Simulation summary

Task: estimate the r²SCAN result for a Ga dopant on a W site (Ga_W) in a sheet of WSeTe (doped with 25% gallium).
Answer: density of states within about 0.4 eV of the Fermi energy 0.341 states/eV per atom

Task: estimate the AM05 result for TiHf8 (P6/mmm).
Answer: density of states within about 0.4 eV of the Fermi energy 0.988 states/eV per atom

Q: What does HSE12 give for CePdSb (P63/mmc)?
A: The density of states within about 0.4 eV of the Fermi energy is 0.260 states/eV per atom, the spin polarisation near the Fermi level is 26.22 % and the maximum atom-resolved spin moment is 1.004 μB.
When CePdSb (phase not stated) is measured, the ordered moment is 0.9 μB (for Ce, low temperature).

Task: estimate the r²SCAN-L result for the neutral H interstitial (H_i) in Pa3P4 (I-43d) (simulation box of 28 atoms).
Answer: density of states within about 0.4 eV of the Fermi energy 1.379 states/eV per atom

Task: estimate the PBEsol+D3(BJ) result for CaAg2Sn2 (Fmmm).
Answer: density of states within about 0.4 eV of the Fermi energy 0.385 states/eV per atom

Task: estimate the HSE result for Ta7Ir6 (R-3m).
Answer: density of states within about 0.4 eV of the Fermi energy 0.645 states/eV per atom

Q: What does HSE give for a neutral Zn-on-Ta antisite defect (Zn_Ta) in TaMn4Zn (F-43m) (simulation box of 24 atoms) (remark: doubtful)?
A: The density of states within about 0.4 eV of the Fermi energy is 0.532 states/eV per atom, the net spin magnetisation per cell is 38.92 μB and the maximum atom-resolved spin moment is 3.142 μB.

Q: What does r²SCAN+D3(BJ) give for AgAuSn (F-43m)?
A: The density of states within about 0.4 eV of the Fermi energy is 0.372 states/eV per atom.